First-principles data

Formula, Space group, Case, Theory, Remark, Result, expt.
rhombohedral LiLuC2O6, R-3, +0.8% uniaxial strain along [0001], DFT (r2SCAN), -, lattice parameter along the a axis 4.792 Å; lattice constant c 15.74 Å; ρ 4.805 g/cm^3; ⟨dNN⟩ 1.470 Å; distance from lithium to the closest atom in its first coordination shell 2.182 Å; longest Li–neighbour distance in the first coordination sphere 2.182 Å, -
In4P3Bi, Amm2, -, DFT (r2SCAN), without LO-TO splitting, highest phonon wavenumber at q = 0 (without LO–TO splitting) 302 1/cm, -
orthorhombic InAlBP3, Pmn21, -, DFT (r2SCAN), -, lattice parameter along the a axis 3.714 Å; b 11.42 Å; lattice constant c 5.281 Å; ρ 3.640 g/cm^3; ⟨dNN⟩ 2.182 Å, -
CdSe, P42/mnm, -, DFT (PBEsol), -, single-crystal elastic constant C33 82.13 GPa; single-crystal elastic constant C44 11.14 GPa; Poisson's ratio νH in the Hill approximation 0.423, CdSe (P63mc): Poisson's ratio 0.37
cubic methane, I-43m, at 1 GPa, r2SCAN+D3(BJ), -, frequency of the lowest Γ-point optical mode (negative values denote imaginary frequencies) 238.4 1/cm, -
monoclinic VPb2Br6, C2/m, -, r2SCAN+rVV10, doubtful, conduction-band effective mass 0.74 m0, -
rhombohedral YAlCO, R-3m, -, DFT (PBEsol), -, single-crystal elastic constant C13 103.4 GPa; single-crystal elastic constant C33 272.1 GPa; single-crystal elastic constant C44 112.0 GPa; Poisson's ratio νH in the Hill approximation 0.227; longitudinal sound speed in the polycrystalline material 8.226 km/s; polycrystalline shear wave velocity 4.886 km/s, -
tetragonal In2SnPb, I-4m2, +2% uniaxial strain along [010], hybrid DFT (HSE06), -, calculated electronic band gap 0.00 eV, -
NaRuF6, R-3, -, MS2, doubtful: it includes the strain energy of another functional's geometry, formation enthalpy -2.03 eV per atom, -
AgLiCdO2, P3m1, -, WC, -, D(E) averaged from about 0.2 eV below to about 0.2 eV above EF 0.426 states/eV per atom, -
trigonal ordered Cd0.5Hg0.5S0.5Se0.5, P3m1, -, PBEsol+D3(BJ), -, volume 26.0 Å3/atom, -
monoclinic Sr2Ag2S2Se, C2/m, -, PET-OMat-S (machine-learned potential), -, Debye temperature from elastic constants 241.5 K, -